Calculated properties

crystal & symmetry & system & theory & remark & result \\
\hline
triclinic La$_{7}$InAl$_{7}$VO$_{24}$ & P1 & - & r²SCANh & - & calculated density 6.34 g/cm³; E$_{hull}$ (compound itself excluded from the hull) 93 meV per atom \\
orthorhombic HfSeI & Pmmn & - & r²SCAN & - & atomic volume 29.9 Å^3/atom \\
orthorhombic LaCu$_{4}$Si$_{2}$ & Cmmm & (151)-oriented surface & r²SCAN & - & WF 3.78 eV \\
orthorhombic NiGe & Pnma & - & r²SCAN & - & average energy of a set of vacancies 1.26 eV \\
rhombohedral NaCu$_{3}$Sb$_{2}$ & R$\bar{3}$m & - & r²SCAN & - & calculated density 6.24 g/cm³; E$_{hull}$ (compound itself excluded from the hull) 2 meV per atom; cohesion energy 3.13 eV atom⁻¹; DOS at E$_{F}$ 0.24 per eV per atom \\
monoclinic Zr$_{2}$RhCu & P2$_{1}$/m & (100)-oriented surface & r²SCAN & - & DFT-r2SCAN H$_{2}$O adsorption energy -1.00 eV; DFT-r2SCAN NH$_{3}$ adsorption energy -1.20 eV; H$_{2}$O adsorption energy minus NH$_{3}$ adsorption energy with the r2SCAN meta-GGA functional 0.201 eV \\
modified spinel Mg$_{2}$SiO$_{4}$ & - & Ni at an interstitial site (Ni$_{i}$) & r²SCAN & - & binding energy of an extra nickel atom to the host lattice -5.77 eV; effective volume of one added nickel atom 14.4 Å³; total magnetic moment of the cell with one extra Ni atom relative to the pristine cell 0.00 Bohr magnetons \\
CrSb7As24Te48 & Cm & - & r²SCAN+rVV10 & - & bulk modulus B 23 GPa \\
tetragonal GdNi$_{2}$Ge$_{2}$ & I4/mmm & (116)-oriented surface & r²SCAN & - & WF 4.00 eV \\
MnP-type PdGe & Pnma & - & GGA-PBEsol & - & formation energy from the elements -0.51 eV atom⁻¹ \\
CaHf15O31 & P1 & - & r²SCAN & - & magnetization M 0.00 Bohr magnetons per atom \\
RuTaO4 & Cmmm & - & r²SCAN & - & bulk modulus B 251 GPa \\
cubic MoZn$_{3}$ & Pm$\bar{3}$m & - & GGA-PBEsol & - & modulus of elasticity in shear 88 GPa; Young's modulus 222 GPa \\
tetragonal Nb$_{7}$Ga$_{24}$Pb & P4/mmm & - & r²SCAN & - & modulus of elasticity in shear 65 GPa; Young's modulus 164 GPa \\
tetragonal KAlTe$_{2}$ & I4/mcm & (110)-oriented surface, atoms: as cut & HSE06, as a correction to r²SCAN+rVV10 & - & ionization energy (HSE06) 2.97 eV; electron affinity χ calculated with HSE06 0.55 eV \\
famatinite-type In$_{0.75}$Ga$_{0.25}$As & - & - & r²SCAN+rVV10 & - & magnetization M 0.00 Bohr magnetons per atom \\
orthorhombic MnW$_{17}$Se$_{36}$ & Amm2 & - & r²SCAN+rVV10 & - & calculated density 8.97 g/cm³; E$_{hull}$ (compound itself excluded from the hull) 30 meV per atom; cohesion energy 5.10 eV atom⁻¹ \\
YWB4 & Pbam & no spin & r²SCAN+rVV10 & - & formation energy from the elements -0.65 eV atom⁻¹ \\
trigonal FeCo$_{5}$ & P$\bar{3}$m1 & - & r²SCAN & - & calculated density 8.73 g/cm³; E$_{hull}$ (compound itself excluded from the hull) 9 meV per atom; cohesion energy 4.78 eV atom⁻¹; DOS at E$_{F}$ 0.76 per eV per atom \\
MnFe3Si4 & R3 & (11-23) surface & r²SCAN & - & surface formation energy 1.97 J/m^2 \\
tetragonal Ni$_{6}$GaSi & P4/mmm & - & r²SCAN & - & formation energy from the elements -0.36 eV atom⁻¹ \\
trigonal GdTiSbO$_{6}$ & P312 & - & r²SCAN & the magnetic order is undecided & max. atomic moment 6.88 Bohr magnetons; volume magnetization μ$_{0M}$ 0.71 T; energy change from FM to the most stable non-FM ordering 0.0 meV per magnetic atom \\
B2 FeRh & - & (211)-oriented surface & r²SCAN & - & WF 4.30 eV \\
monoclinic Pd$_{6}$B & C2/c & (001)-oriented surface & GGA-PBEsol & - & surface formation energy 1.57 J/m^2 \\
monoclinic ordered In$_{0.5}$Ga$_{1.5}$O$_{3}$ & Cm & start: r²SCAN, carriers: both & G0W0 from r²SCAN & - & G0W0 electron effective mass along the lightest direction 0.24 m_0; maximum eigenvalue of the G0W0 electron effective mass tensor 0.27 m_0; assured DOS mass m$_{d}$* for electrons from G₀W₀ 0.25 m_0; G0W0 Fermi surface complexity factor for electrons 1; assured N$_{v}$*K* for electrons from one-shot GW 1; m$_{h}$* (G0W0, lightest direction) 0.68 m_0 \\
MgNi & Pm-3m & - & r²SCAN & - & bulk modulus B 97 GPa \\
orthorhombic Zr$_{4}$InN$_{2}$ & Cmcm & - & r²SCAN & - & calculated density 7.27 g/cm³; E$_{hull}$ (compound itself excluded from the hull) 87 meV per atom; cohesion energy 6.19 eV atom⁻¹; DOS at E$_{F}$ 0.36 per eV per atom \\
orthorhombic Mn$_{3}$Fe & Pmmm & (010)-oriented surface & r²SCAN & - & surface formation energy 1.84 J/m^2 \\
tetragonal Ni$_{3}$Ir & I4/mmm & - & r²SCAN & - & modulus of elasticity in shear 109 GPa; Young's modulus 285 GPa \\
four-layer hexagonal BaRuO$_{3}$ & - & (10$\bar{1}$0)-oriented surface & RPBE & - & DFT-RPBE adsorption energy E$_{ads}$ of H -0.60 eV; RPBE-calculated adsorption energy E$_{ads}$ for CH$_{3}$ 0.44 eV; DFT-RPBE adsorption energy of atomic hydrogen minus that of CH$_{3}$ -1.04 eV \\
orthorhombic Ca$_{3}$RhGa$_{3}$ & Cmcm & - & r²SCAN & - & formation energy from the elements -0.56 eV atom⁻¹ \\
orthorhombic ordered Ga$_{0.5}$Al$_{0.5}$N & Pna2$_{1}$ & (100)-oriented surface & band alignment in G0W0 (on r²SCAN's bands) & - & G0W0 ionization potential 7.40 eV; depth of the G0W0 conduction band minimum below the vacuum level at the most stable surface 2.46 eV \\